First-principles data

## matlockite-type PbBrF
r²SCAN results
nearest neighbours (Pb–F): 2.55 Å
nearest neighbours (Pb–Br): 3.20 Å

## ZnS [P3m1, trigonal], conduction electrons
r²SCAN + SOC results
Seebeck coefficient at 300 K (doping 1e+18 per cm³): -293 μV/K
Seebeck coefficient at 300 K (doping 1e+20 per cm³): -29 μV/K

## C₁₀H₁₄CuIS₂ [C2/m, monoclinic], mobile holes (h⁺)
r²SCAN + SOC results
remark: The holes are so heavy that they may hop rather than move in bands, which the calculation assumes
highest power factor over relaxation time (300 K): 1.5 ×10¹⁰ W/(m K² s)
highest power factor over relaxation time (600 K): 1.2 ×10¹⁰ W/(m K² s)
highest power factor over relaxation time (900 K): 1.3 ×10¹⁰ W/(m K² s)

## ZrAgSn2 [P4/nmm]
r²SCAN results
electron phonon coupling lambda: 0.44
three lowest branches share of lambda: 15 %
superconducting temperature: 0.51 K
superconducting temperature anisotropic: 0.62 K
superconducting temperature by McMillan's formula: 0.59 K
superconducting temperature by Allen and Dynes formula: 0.60 K

## Na₃TiCl₆ [P2₁/c, monoclinic]
r²SCAN+U results
vibrational free energy (50 K): 28 meV/atom
vibrational free energy (100 K): 23 meV/atom
vibrational free energy (200 K): 1 meV/atom
vibrational free energy (298 K): -31 meV/atom
vibrational free energy (600 K): -175 meV/atom
vibrational free energy (1000 K): -425 meV/atom

## SrAl₁₂O₁₉ [P6₃mc, hexagonal]
r²SCAN results
mean on site force constant (Sr): 110 N/m
mean on site force constant (Al): 366 N/m
mean on site force constant (O): 294 N/m

## Cr₄GeS₈ [F4̄3m, cubic], temperature: 300 K
r²SCAN results
cubic forces at classical thermal displacements percent of harmonic: 16
four phonon percent of heat carrying phonons scattering: 3
tunnelling percent of conductivity: 1

## AlB2-type BaGa₂ [P6/mmm, hexagonal]
r²SCAN results
highest phonon frequency: 203 cm-1
mean phonon frequency: 108 cm-1
Debye temperature of the mean phonon frequency: 208 K
widest phonon gap: 0 cm-1
zero point energy: 20.2 meV/atom
isochoric specific heat at 298 K: 0.263 J/(g K)

## Ca2Pd3O8 [C2/m]
r²SCAN results
rms displacement at 298 K (O, a): 0.083 Å
rms displacement at 298 K (O, b): 0.079 Å
rms displacement at 298 K (O, c): 0.082 Å

## As₂Te₂S [R3̄m, rhombohedral]
r²SCAN + SOC results
remark: The undoped crystal's own electrons and holes change the coefficient by 10 μV/K or more up to 10¹⁸ per cm³ at 600 K and up to 10¹⁹ at 900 K, and the second set's often at heavier doping and lower temperature too. Those values hang on the gap, and on giving electrons and holes the same relaxation time. r2SCAN usually makes a gap too narrow. HSE06 gives these bands a gap of 0.81 eV
undoped Seebeck coefficient (a, 600 K): -205 μV/K
undoped Seebeck coefficient (a, 900 K): -123 μV/K
undoped Seebeck coefficient (c, 600 K): 354 μV/K
undoped Seebeck coefficient (c, 900 K): 203 μV/K

## CuCrP₂S₆ [P2₁/c, monoclinic]
r²SCAN+rVV10 results
vibrational free energy (50 K): 51 meV/atom
vibrational free energy (100 K): 48 meV/atom
vibrational free energy (200 K): 36 meV/atom
vibrational free energy (298 K): 14 meV/atom
vibrational free energy (600 K): -91 meV/atom
vibrational free energy (1000 K): -288 meV/atom

## defect chalcopyrite CdGa2S4 [I-4]
r²SCAN results
electronic permittivity: 5.36
ionic permittivity: 3.37
refractive index: 2.32
birefringence: 0.006
reflectance below the gap: 0.157
electronic polarisability: 22.6 Å³ per formula unit
measured: electronic permittivity = 6.2 (along c, 300 K), refractive index = 2.3 (single crystal, at 500 nm, in the basal plane)

## MgBeTe2 [Pmn21]
r²SCAN+rVV10 and r²SCAN results
largest longitudinal e: 0.10 C/m²
largest longitudinal d: 2.4 pC/N
largest shear d: 2.7 pC/N
size of hydrostatic d: 0.7 pC/N
largest longitudinal g: 34.6 mV m/N
largest thickness coupling k2: 0.2 %

## filled β-Mn-type Mo₃Pd₂N
r²SCAN results
rms displacement along one axis at 298 K (Mo): 0.057 Å
rms displacement along one axis at 298 K (Pd): 0.061 Å
rms displacement along one axis at 298 K (N): 0.066 Å

## Rb₂Zn₃S₄ [Ibam, orthorhombic]
r²SCAN results
static dielectric constant: 9

## CdBe₂Se₃ [Fdd2, orthorhombic]
r²SCAN results
highest phonon frequency: 536 cm-1
highest longitudinal phonon frequency at gamma: 536 cm-1
mean phonon frequency: 243 cm-1
Debye temperature of the mean phonon frequency: 467 K
widest phonon gap: 139 cm-1
zero point energy: 45.2 meV/atom